Simulation summary

A15 Nb₃Si (No. 223), neutral niobium vacancy, 32-atom supercell | DFT (PBE) (remark: doubtful) | D(E) averaged from about 0.4 eV below to about 0.4 eV above E_F 0.929 states/eV per atom
SrZrNi₄P₄ (strontium zirconium nickel phosphide) (No. 12), neutral oxygen interstitial defect, 30-atom supercell | DFT (PBEsol) | D(E) averaged from about 0.4 eV below to about 0.4 eV above E_F 0.358 states/eV per atom
CuGaGe2O6 (R3), neutral Cu vacancy, 40-atom cell | DFT (LDA) | D(E) averaged from about 0.4 eV below to about 0.4 eV above E_F 0.180 states/eV per atom
NbMo₂CN₂ (No. 187), oxygen substituting for carbon, substituted fraction x = 1/4 | DFT (PBE) | D(E) averaged from about 0.4 eV below to about 0.4 eV above E_F 0.407 states/eV per atom
PdTeSe (No. 156) | WC | D(E) averaged from about 0.4 eV below to about 0.4 eV above E_F 0.438 states/eV per atom
Zr₆CN₃ (No. 146) | DFT (PBE) | D(E) averaged from about 0.4 eV below to about 0.4 eV above E_F 0.544 states/eV per atom
CaN2 (I4/mmm), C substituting for N, 25% C | DFT (PBEsol) | D(E) averaged from about 0.4 eV below to about 0.4 eV above E_F 0.352 states/eV per atom
Fe3Co5 (Pmm2), Ru substituting for Fe (site 3 of 3), 8.33% Ru | DFT (PBE) | D(E) averaged from about 0.4 eV below to about 0.4 eV above E_F 0.973 states/eV per atom | spin polarization ratio near the Fermi energy -61.80 % | net magnetic moment of the simulation cell (spin only) 65.42 Bohr magnetons | maximum site-projected spin moment 2.718 Bohr magnetons
Ga₅P₂Bi₃ (No. 44), silicon substituting for gallium (next to 4 Bi), 20% Si-doped | r2SCAN+D3(BJ) | D(E) averaged from about 0.4 eV below to about 0.4 eV above E_F 0.263 states/eV per atom
NiO (nickel oxide) (No. 225), aluminum substituting for nickel, 25% Al-doped | r2SCAN+rVV10 (remark: not the ground state) | D(E) averaged from about 0.4 eV below to about 0.4 eV above E_F 0.307 states/eV per atom | spin polarization ratio near the Fermi energy -95.15 %
MoN (molybdenum mononitride) (No. 194), tin substituting for molybdenum (site 2 of 2), 25% Sn-doped | DFT (PBE) | D(E) averaged from about 0.4 eV below to about 0.4 eV above E_F 0.304 states/eV per atom
ordered Hf₀.₅Ti₀.₅N (No. 5), neutral titanium vacancy (site 1 of 3), 36-atom supercell | DFT (PBE) | D(E) averaged from about 0.4 eV below to about 0.4 eV above E_F 0.352 states/eV per atom
PtGe₂ (platinum digermanide) (No. 58) | DFT (PBE) | D(E) averaged from about 0.4 eV below to about 0.4 eV above E_F 0.358 states/eV per atom
ordered Nb₀.₂₅Ta₀.₇₅Si (No. 25) | rSCAN | D(E) averaged from about 0.4 eV below to about 0.4 eV above E_F 0.393 states/eV per atom
ordered TaWS₂.₅Se₁.₅ (No. 8), neutral sulfur antisite on the selenium site (site 1 of 3), 24-atom supercell | PBE+D3(BJ) | D(E) averaged from about 0.4 eV below to about 0.4 eV above E_F 0.431 states/eV per atom
Li2Si (R-3m), neutral Li vacancy (13-fold site), 24-atom cell | DFT (PBE) | D(E) averaged from about 0.4 eV below to about 0.4 eV above E_F 0.183 states/eV per atom
B2 AgY, neutral yttrium antisite on the silver site, 32-atom supercell | DFT (PBEsol) | D(E) averaged from about 0.4 eV below to about 0.4 eV above E_F 0.972 states/eV per atom
Sb (C2/m), Sn substituting for Sb, under -1% of biaxial strain in the (10-10) plane, 12.5% Sn | PBE+SOC (remark: doubtful) | D(E) averaged from about 0.4 eV below to about 0.4 eV above E_F 0.356 states/eV per atom
TiVSi₄ (titanium vanadium silicide) (No. 11) | LDA (VWN) | D(E) averaged from about 0.4 eV below to about 0.4 eV above E_F 0.501 states/eV per atom
NbMoCN (P3m1) | WC | D(E) averaged from about 0.4 eV below to about 0.4 eV above E_F 0.360 states/eV per atom
AuCuSb2 (P-3m1), Pt substituting for Cu, 1 in 9 | DFT (PBE) (remark: doubtful: the average over energy may be far from the value at the Fermi level itself, and can even change the other way) | D(E) averaged from about 0.4 eV below to about 0.4 eV above E_F 0.378 states/eV per atom
NbMoN2 (P-6m2), neutral C interstitial, 36-atom cell | DFT (PBE) | D(E) averaged from about 0.4 eV below to about 0.4 eV above E_F 0.447 states/eV per atom
ordered SnAs₀.₂₅P₀.₇₅ (No. 221) | DFT (PBEsol) (remark: doubtful) | D(E) averaged from about 0.4 eV below to about 0.4 eV above E_F 0.335 states/eV per atom
Hf2ZrSe3Te3 (P3m1), neutral Te vacancy (site 3 of 3), 36-atom cell | DFT (LDA) | D(E) averaged from about 0.4 eV below to about 0.4 eV above E_F 0.331 states/eV per atom